First-principles data

Within RPBE//rev-vdW-DF2, Si transfer from adsorbed SiCH3 to the Co/Si-terminated CoSi2(110) surface to give CH3* and Si* is found to have an activation barrier from the adsorbed reactant of 1.70 eV.
Within ωB97M-V/SMD//B3LYP-D4, the fourth intermediate in the aqueous cleavage of the Si-N bond of Si(NH2)2(OH)-N(SiH3)2 (a cluster model of silicon nitride) by two HF (3 further explicit waters, etchant at 1 mol/L, its parts already together, associative path; at this point: adduct) is found to have a Si-N Wiberg bond order (bond to the leaving group) of 0.47, an intrinsic atomic orbital charge on the central Si of 1.84 e and an intrinsic atomic orbital charge on the leaving N of -1.13 e.
Nb diffusion along the coincidence interface of Ir(111) with Ti-terminated TiN(111) (matched at 16:13 surface cells, rotated by 13.9°, TiN strained by 0.8% and 0.8%) was studied in r²SCAN (remark: this method missed its lab check; an idealized interface; metastable, as the host can rebuild around the defect), where its segregation energy from its most stable site in bulk Ir (negative if bound) equals 0.19 eV.
An oxygen monovacancy next to a lutetium substitutional on hafnium in monoclinic hafnium(IV) oxide (ground-state structure at each charge state q) was studied in HSE (remark: the supercell may bias an open shell's anisotropy; not checked against measurements), where its slope of the formation energy with tensile biaxial strain in the (001) plane (charge 0) equals -36 meV/% and its slope of the formation energy with tensile strain under uniaxial stress along [100] (charge 0) equals -23 meV/%.
The etch step (*O)SiF3 + NF3(g) → *ONF2 + SiF4(g) (NF3 breaking the last Si-O back bond; once the site has reacted with 2 HF) on a-SiO2 (4.1 F/nm²) (Si site with initial Si-F bond lengths of 1.56, 1.57 and 1.57 Å and Si-O of 1.60 Å, cleavage of the 1.60 Å bond, 1.45 nm² surface cell) was studied in rev-vdW-DF2//r2SCAN+rVV10 (remark: not checked against measurements; one patch of a glass that a learned potential made; one site of one small amorphous model; the surface is metastable, as it has a lower form), where its adsorption energy before reaction (negative if bound) equals -0.15 eV and its reaction energy (from the separated reactants to the separated products) equals -0.41 eV.
Within HSE, Ti on Hf's site next to a vacancy of O in HfSiO4 in I41/amd (charge +1, spin 1/2, about Cs symmetry, nucleus: O with 1 Si at 1.62 Å, 1 Ti at 2.07 Å and 1 Hf at 2.29 Å, 2.07 Å from the atom with the most spin, mean of 2 alike) is found to have a principal ¹⁷O hyperfine value (smallest in size) of 3.96 MHz, a principal ¹⁷O hyperfine value (middle in size) of 5.35 MHz, a principal ¹⁷O hyperfine value (largest in size) of 6.21 MHz and a core-polarization part of the isotropic ¹⁷O hyperfine coupling of -0.49 MHz.
Within r2SCAN+rVV10, the reaction N-H* + TaCl5 → N-TaCl4* + HCl (first ligand exchange) on β-Si3N4(0001) with 6.0 NH2 and 6.0 NH per nm² (1.50 nm² cell) (remark: other bonds change too) is found to have a length of the new Ta-N bond in the product of 1.79 Å.
B on C's site next to Mg on Si's site in 4H-SiC in P63mc (on the quasi-cubic site of C and the quasi-cubic site of Si, net spin 0 μB at charge -1 and 1 μB at charge -2, in a metastable form at charge -1) was studied in DD-r2SCAN, where its mass-weighted displacement ΔQ between the charge states (-1/-2) equals 0.81 amu^½ Å and its largest displacement of an atom between the charge states (-1/-2) equals 0.13 Å.
a threefold-coordinated Ga with a dangling bond, bonded to two As and one O, near the interface of Al2O3 on the Ga-terminated GaAs(001) surface (0.8 Å into the GaAs from interface 1, the upper cation-terminated (001) face of GaAs against Al2O3, total charge 0, reaction: among the atoms of Ga-H + H′2, a step that breaks Al-H and H-H and forms Ga-H and H-H) was studied in r²SCAN (remark: one path at one site in one model; a more direct path may be much lower; a doubtful saddle; no saddle lies above both ends; not checked against measurements), where its energy of the transition state relative to the neutral passivated site alone and H2 in the gas equals 1.67 eV.
Within RPBE, helium hopping between interstitial positions in rock-salt tantalum(IV) carbide (path: the lowest for long-range travel) (remark: not checked against measurements) is found to have a lowest principal value of the saddle's elastic dipole less the ground state's orientation average (positive if it expands the crystal) of -10.7 eV, a middle principal value of the saddle's elastic dipole less the ground state's orientation average (positive if it expands the crystal) of 9.5 eV and a highest principal value of the saddle's elastic dipole less the ground state's orientation average (positive if it expands the crystal) of 12.7 eV.
A Ga atom (bonded to 4 O; 3.56 Å from the defect) at an O vacancy holding one H (charge -1; as H on metal; the missing O was bonded to 4 In; nearest metals In at 2.2 Å, In at 2.3 Å, In at 2.5 Å, In at 2.6 Å and Ga at 3.5 Å) in a-In–Ga–Zn–O with cation ratio In:Ga:Zn = 3:1:1 was studied in r²SCAN (remark: such values missed their lab check; a learned potential made the glass; it may ionize in a larger cell; metals trap two of the electrons, and in HSE06 such forms are almost never as stable as charge +1; the sign means little, as η is near 1), where its quadrupole coupling C_Q of ⁷¹Ga equals 24.9 MHz and its field-gradient asymmetry η equals 0.94.
Within DD-PBE0 on HSE06 geometries, an indium substitutional on gallium next to a beryllium substitutional on gallium in beta-gallium sesquioxide (charge +1, spin 1, on the Ga site with 4 O at a mean 1.84 Å and the Ga site with 6 O at a mean 2.00 Å, about C1 symmetry, nucleus: Ga with 4 O at 1.82 to 1.93 Å, 3.2 Å from the atom with the most spin) (remark: the isotropic part lacks core polarization) is found to have an isotropic ⁶⁹Ga hyperfine coupling a of -31.8 MHz and an axial ⁶⁹Ga hyperfine coupling b (A∥ = a + 2b) of 0.58 MHz.
Within DD-PBE0 on HSE06 geometries, a molybdenum substitutional on aluminum in alpha-aluminum(III) oxide (charge 0, spin 3/2, about C3 symmetry, nucleus: Al with 6 O at 1.82 to 1.99 Å, 3.27 Å from the atom with the most spin, mean of 3 alike) (remark: the isotropic part lacks core polarization) is found to have an isotropic ²⁷Al hyperfine coupling a of 4.98 MHz and an axial ²⁷Al hyperfine coupling b (A∥ = a + 2b) of 0.67 MHz.
Within r2SCAN with half a core hole, an O atom (of a hydroxyl; neighbours Ga at 1.91 Å (which has 4 O), Ga at 1.95 Å (5 O); H at 1.016 Å; 1.02 Å from the defect) at interstitial H (charge +1; as a hydroxyl; nearest metals Ga at 2.3 Å, Ga at 2.5 Å, In at 2.7 Å, In at 3.1 Å and In at 3.3 Å) in amorphous In-Ga oxide (In:Ga = 2:1) (1 eV broadening, energy scale calibrated to ZnO's measured peak) (remark: not checked against measurements; a learned potential made the glass; includes a lasting rearrangement of the glass) is found to have a peak cross-section of the O K-edge absorption (1st of 2 peaks) of 0.74 Mb and a peak cross-section of the O K-edge absorption (2nd of 2 peaks) of 1.29 Mb.
w-ZnO:Ca with Ca at 41.7% of cation sites (zero stress, one Zn28Ca20O48 SQS supercell, best unconstrained minimum-energy path found for switching 48 f.u.) was studied in DFT-LDA (remark: not checked against measurements), where its switching barrier equals 18.7 meV per formula unit.
Within r²SCAN, an O atom (bonded to 1 In, 2 Ga and 1 Zn; 3.21 Å from the defect) at an O vacancy (charge 0; the missing O was bonded to 1 In and 2 Zn; nearest metals Zn at 1.6 Å, Zn at 1.6 Å, In at 2.1 Å, Zn at 2.8 Å and In at 3.0 Å) in a-In–Ga–Zn–O with cation ratio In:Ga:Zn = 1:1:2 (remark: not checked against measurements; a learned potential made the glass; with the core hole its sign may differ) is found to have an initial-state O 1s binding-energy shift (relative to its element's mean in the defect-free film) of 0.02 eV and an initial-state O 1s binding-energy shift (relative to the same atom without the defect) of -0.12 eV.